According to BEEF-vdW on rescaled rev-vdW-DF2 geometries, H in place of one Si atom in the top plane of the Ru/Si-terminated CsCl-type RuSi(110) surface (H sits at the side of the vacancy, whose formation is included) (remark: the same calculation in rev-vdW-DF2 missed its lab check on pure metals) has a H-for-Si substitution energy vs. ½ H₂(g) and bulk Si of 1.61 eV and a solute segregation energy (zero at the corresponding site 4.2 Å deep, negative where this site is more stable) of -0.31 eV.

At the r²SCAN+rVV10 on rescaled rev-vdW-DF2 geometries level, Pd in place of one Ir atom 2.3 Å below the Al/Ir-terminated IrAl(110) surface (remark: the same calculation in rev-vdW-DF2 missed its lab check on pure metals) shows an E_f(Pd_Ir) with respect to solid Pd and Ir of 0.18 eV and a solute segregation energy (zero at the corresponding site 4.4 Å deep, negative where this site is more stable) of -0.40 eV.

At the rev-vdW-DF2 level, substitutional Rh at the Mo site 1.7 Å below the Si-terminated (101̄1) surface of hexagonal MoSi₂ (remark: this method missed its lab check on pure metals) shows an E_f(Rh_Mo) with respect to solid Rh and Mo of -0.14 eV and a solute segregation energy (zero at the corresponding site 4.6 Å deep, negative where this site is more stable) of -0.50 eV.

At the RPBE on rescaled rev-vdW-DF2 geometries level, one Ag_Si substitutional defect at 5.1 Å depth under the C49-TiSi₂(021) surface with Si termination (axes a < c < b) (remark: the same calculation in rev-vdW-DF2 missed its lab check on pure metals; the real surface would probably be partly covered by its own adatoms) shows an E_f(Ag_Si) with respect to solid Ag and Si of 1.36 eV.

According to r²SCAN+rVV10 on rescaled rev-vdW-DF2 geometries, one Cu dopant at a first-layer Ru lattice site of the Ru(101̄1) slab (remark: the same calculation in rev-vdW-DF2 missed its lab check on pure metals) has an E_f(Cu_Ru) with respect to solid Cu and Ru of -0.14 eV and a solute segregation energy (zero at the corresponding site 4.4 Å deep, negative where this site is more stable) of -1.02 eV.

According to BEEF-vdW on rescaled rev-vdW-DF2 geometries, one tantalum atom incorporated on the silicon sublattice of ScSi at 0.4 Å below the scandium-terminated (010) face (lattice parameters c < a < b) (remark: the same calculation in rev-vdW-DF2 missed its lab check on pure metals) has an E_f(Ta_Si) with respect to solid Ta and Si of 3.65 eV.

At the r2SCAN level, La on W's site in amorphous W36Si14N50 (mean over sites) (remark: not checked against measurements; a learned potential made the glass) shows a substitutional defect formation energy (bulk La and bulk W reservoirs) of -0.97 eV.

At the RPBE on rescaled rev-vdW-DF2 geometries level, Rh in place of one Si atom in the top plane of the Ni/Si-terminated NiSi(010) surface (axes b < a < c) (remark: the same calculation in rev-vdW-DF2 missed its lab check on pure metals) shows an E_f(Rh_Si) with respect to solid Rh and Si of 0.78 eV and a solute segregation energy (zero at the corresponding site 5.0 Å deep, negative where this site is more stable) of -0.96 eV.

According to RPBE on rescaled rev-vdW-DF2 geometries, one hydrogen atom incorporated on the nickel sublattice of NiAl at 1.4 Å below the aluminum-terminated (100) face (H sitting off-center within the vacancy, E_f of the vacancy included) (remark: the same calculation in rev-vdW-DF2 missed its lab check on pure metals; the clean slab may be magnetic; metastable, as the impurity lies lower away from the site) has an E_f(H_Ni) with μ_H = ½ E(H₂, g) and μ_Ni from ferromagnetic bulk Ni of 1.42 eV.

At the RPBE on r²SCAN geometries level, Zn_Ta substitutional defect in amorphous Ta₅₀N₃₂O₁₈ (averaged over the different sites) (remark: not checked against measurements; a learned potential made the glass) shows a substitutional defect formation energy (bulk Zn and bulk Ta reservoirs) of 1.04 eV.

According to PBEsol on r²SCAN geometries, Sb on Ta's site in amorphous Ru50Ta50 (mean over sites) (remark: not checked against measurements; a learned potential made the glass; only 2 sites gave a value) has a substitutional defect formation energy (bulk Sb and bulk Ta reservoirs) of 0.60 eV.

According to r2SCAN, Au_Ta substitutional defect in amorphous Ni₅₀Ta₅₀ (averaged over the different sites) (remark: not checked against measurements; a learned potential made the glass; only 2 sites gave a value) has a substitutional defect formation energy (bulk Au and bulk Ta reservoirs) of 0.02 eV.